WC predicts that Zn4Se3Te (Cm) (remark: doubtful: it includes the strain energy of another functional's geometry) has a heat of formation of -0.57 eV per atom. HSE gives fergusonite NbLuO4 (C2/c, No. 15) (+2% (001) biaxial strain, out-of-plane dimension fixed) a lowest optical phonon frequency at Γ (imaginary shown as negative) of 100.5 cm⁻¹. SevenNet-0 (machine-learned potential) predicts that RhPtMo2 (Pmm2, No. 25) (remark: without LO-TO splitting) has a highest Γ-point phonon frequency of 169 cm⁻¹. r²SCAN predicts that In2K2Si3GeO12 (P1, No. 1) (remark: doubtful: two programs disagree under PBEsol) has a hole effective mass m_h* harmonically averaged over directions of 3.310 m₀. HSE12s predicts that BaPdZn2Ge (Imm2) (at 2 GPa) has a theoretical bandgap energy of 0.00 eV. vdW-DF-cx gives Mg2NiAg (P4/mmm) a theoretical bandgap energy of 0.00 eV. OFR2 predicts that NaSrBa2 (P4mm, No. 99) has a heat of formation of 0.02 eV per atom. GGA-PBEsol gives Zn5Hf (Cmmm, No. 65) a theoretical bandgap energy of 0.00 eV. WC predicts that Cu2IrPt (Fm-3m, No. 225) (lattice fixed to that of PtAgCu2) has a near-Fermi-level density of states (DOS, window half-width ≈ 0.2 eV) of 1.775 states/eV per atom, a Fermi velocity averaged over the Fermi surface of 2.325 10⁵ m/s and a maximum site-projected spin moment of 0.000 μB. HSE gives AuRb2As (Cmcm, No. 63) (lattice fixed to that of Cs2AuAs) a theoretical bandgap energy of 1.23 eV. r²SCAN gives Ga2B4N3P3 (C222) a longitudinal acoustic velocity (polycrystalline average) of 9.306 km s⁻¹, a transverse sound velocity v_t of the polycrystalline aggregate of 5.569 km s⁻¹ and a θ_D^el of 838.4 K. r²SCAN+D3(BJ) predicts that HgB2C8As8 (P-3m1, No. 164) has a heat of formation of 1.32 eV per atom. r²SCAN gives Hf3AuCu2 (P4/mmm) a density ρ of 13.56 g/cm^3, a mean nearest-neighbour distance of 2.805 angstrom, a unit cell dimension a of 3.250 angstrom, a c of 9.965 angstrom and a mean distance between the gold site and the 14 closest atoms of 3.105 angstrom. TM predicts that InIr2Mg (Fm-3m, No. 225) has a V/N of 15.6 Å^3/atom. When unstrained Mg3V2O8 (Cmce) is measured, the optical gap is 3.85 eV (fundamental absorption boundary, optical absorption). PBEsol+U gives Mg3V2O8 (Cmce) (+3.6% uniaxial strain along [001]) a theoretical bandgap energy of 3.62 eV. HSE gives AlCs2Cl5 (I4mm, No. 107) (remark: doubtful) a hole effective mass m_h* harmonically averaged over directions of 3.064 m₀. PET-OMat-S (machine-learned potential) predicts that CuTaTi (P4/nmm, No. 129) has a lowest optical phonon frequency at Γ (imaginary shown as negative) of 94.30 cm⁻¹. GGA-PBEsol gives AuNiRhTa (I-4m2, No. 119) a θ_D^el of 343.4 K. GGA-PBEsol gives Cu2Mo3 (I4/mmm, No. 139) an elastic tensor component C33 of 331.9 GPa, an elastic tensor component C44 of 81.99 GPa, a polycrystalline Poisson's ratio ν (Hill average) of 0.337, a longitudinal acoustic velocity (polycrystalline average) of 5.835 km s⁻¹, a transverse sound velocity v_t of the polycrystalline aggregate of 2.892 km s⁻¹ and a θ_D^el of 401.9 K. rVV10 predicts that As2SSe2 (R-3m, No. 166) (remark: without LO-TO splitting) has a highest Γ-point phonon frequency of 245 cm⁻¹. GGA-PBEsol gives Al3GaSi2O10 (Pnn2) a bulk modulus B_0 of 145 GPa. optB88-vdW gives ScFe2VN (P4/mmm, No. 123) a theoretical bandgap energy of 0.00 eV. GGA-PBEsol predicts that ZrTiGe (Ima2, No. 46) (lattice fixed to that of TiNbGe) has an electron-phonon coupling parameter of 0.260 and an electronic MFP λ_e (T = 300 K) of 7.274 nm. optB88-vdW predicts that TiIrGe (P-6m2) (-1.5% uniaxial strain along [0001]) has a near-Fermi-level density of states (DOS, window half-width ≈ 0.2 eV) of 0.655 states/eV per atom, a Fermi velocity averaged over the Fermi surface of 4.350 10⁵ m/s, an energy relative to the unstrained structure of 3.006 meV/atom and a tension-positive uniaxial stress of -4.855 GPa. GGA-PBEsol gives PtBa4P (P2/m, No. 10) ((010) biaxial strain, ε = -0.5%) a V/N of 45.3 Å^3/atom. PBE0 gives delafossite CuAlO2 (R-3m) (+1% biaxial strain in the (10-10) plane) a theoretical minimum direct band gap of 4.832 eV. TASK predicts that BiCuRb2 (Cmcm, No. 63) (remark: doubtful) has a hole effective mass m_h* harmonically averaged over directions of 2.419 m₀. HSE predicts that TlHg2LiSe2S2 (C2, No. 5) has a theoretical minimum direct band gap of 1.043 eV. GGA-PBEsol gives Al4NiGe (P4/mmm, No. 123) a heat of formation of -0.25 eV per atom. Experimentally, NaNO2 (Imm2) has a highest zone-centre phonon of 1320 cm⁻¹ (ferroelectric, 298 K, A1 internal mode nu1, only TO modes listed). GGA-PBEsol gives NaNO2 (Imm2, No. 44) (remark: without LO-TO splitting) a highest Γ-point phonon frequency of 1343 cm⁻¹. bond-order (force field) gives CdSe (P42/mnm) (+2.4% shear strain between [110] and [001]) (remark: without LO-TO splitting) a highest Γ-point phonon frequency of 242 cm⁻¹. r²SCAN gives AlTaHf2C4 (Pmmm, No. 47) a V/N of 11.5 Å^3/atom.